Simulation summary

According to PBEsol on r2SCAN geometries, amorphous Ni50Zr50 with one Ni atom replaced by W (site-averaged) (remark: not checked against measurements; a learned potential made the glass; only 2 sites gave a value) has an E_sub (vs. bulk W and bulk Ni) of 1.76 eV.
At the RPBE on rescaled rev-vdW-DF2 geometries level, Hf at one Si site 0.6 Å deep in the Si-terminated hexagonal MoSi2(10-11) slab (remark: the same calculation in rev-vdW-DF2 missed its lab check on pure metals) shows a substitutional formation energy E_form (Hf supplied by solid hafnium, Si removed to solid silicon) of -0.20 eV and an energy of the impurity at this site relative to the same kind of site 4.5 Å deep (negative means more stable here) of -1.66 eV.
At the RPBE on rescaled rev-vdW-DF2 geometries level, Mn in place of one Cu atom 3.6 Å below the Cu(100) surface (remark: the same calculation in rev-vdW-DF2 missed its lab check on pure metals) shows a substitution energy E_sub (references: gas-phase Mn atom, bulk solid Cu) of -2.95 eV and an energy of the impurity at this site relative to the same kind of site 5.4 Å deep (negative means more stable here) of 0.01 eV.
According to RPBE on rescaled rev-vdW-DF2 geometries, one Mg atom replacing one Si atom 5.6 Å under the Si-terminated (021) face of ZrSi2 (b > a > c) (remark: the same calculation in rev-vdW-DF2 missed its lab check on pure metals) has a substitutional formation energy E_form (Mg supplied by solid magnesium, Si removed to solid silicon) of 1.45 eV.
According to BEEF-vdW on rescaled rev-vdW-DF2 geometries, the Nb_Al defect 2.1 Å beneath the Al/Ru-terminated (110) surface of RuAl (remark: the same calculation in rev-vdW-DF2 missed its lab check on pure metals) has a substitutional formation energy E_form (Nb supplied by solid niobium, Al removed to solid aluminum) of -0.17 eV and an energy of the impurity at this site relative to the same kind of site 4.2 Å deep (negative means more stable here) of -0.06 eV.
At the rev-vdW-DF2 level, the H_Co defect 0.9 Å beneath the Co/Si-terminated (100) surface of CoSi (H at the vacancy edge, cost of creating the vacancy included) (remark: this method missed its lab check on pure metals; the clean slab may be magnetic) shows a substitution energy E_sub, H on Co site, μ_H = ½ μ(H2, gas), μ_Co = μ(ferromagnetic bulk Co) of 1.04 eV.
According to r2SCAN+rVV10 on rescaled rev-vdW-DF2 geometries, Si/Ti-terminated C54-TiSi2(131) with one Ti atom at 4.6 Å depth replaced by Ge (unit cell with a < b < c) (remark: the same calculation in rev-vdW-DF2 missed its lab check on pure metals) has a substitutional formation energy E_form (Ge supplied by solid germanium, Ti removed to solid titanium) of 4.36 eV.
According to BEEF-vdW on rescaled rev-vdW-DF2 geometries, Pd in place of one Si atom 1.5 Å below the Si-terminated CoSi2(111) surface (Pd relaxes off the site) (remark: the same calculation in rev-vdW-DF2 missed its lab check on pure metals; the thin clean slab is slightly more stable with its upper planes slid) has a substitutional formation energy E_form (Pd supplied by solid palladium, Si removed to solid silicon) of 0.45 eV and an energy of the impurity at this site relative to the same kind of site 6.1 Å deep (negative means more stable here) of -0.42 eV.